Simulation summary

| crystal | space group | case | method | E<sub>f</sub> [eV] |
|---|---|---|---|---|
| MgScZn<sub>3</sub> | No. 11 | neutral vacant Zn site (3-fold site), 40-atom cell, from the pure elements | PET-OMAD-S (machine-learned potential) | 1.51 |
| Al<sub>4</sub>As<sub>8</sub>Ga<sub>3</sub>In | No. 6 | neutral As-on-Ga antisite defect (site 2 of 3), 32-atom cell, from the pure elements | PET-OMat-S (machine-learned potential) | 1.71 |
| CaMg<sub>5</sub>P<sub>4</sub> | No. 164 | neutral vacant Mg site (site 1 of 3), 40-atom cell, from the pure elements | r²SCAN | 3.78 |
| Cd<sub>2</sub>Hg<sub>2</sub>SSe<sub>3</sub> | No. 160 | neutral Se-on-S antisite defect, 32-atom cell, from the pure elements | PBEsol | 0.07 |